{"formula": "amorphous In-Ga-O with In:Ga = 1:5", "case": "O atom (bonded to 3 In and 1 Ga at 1.88 to 2.44 Å), quenched structure 7, no defects", "xc": "HSE06 on r2SCAN geometries", "remark": "such values missed their lab check; a learned potential made the glass", "quadrupole coupling C_Q of ¹⁷O [MHz]": 3.24}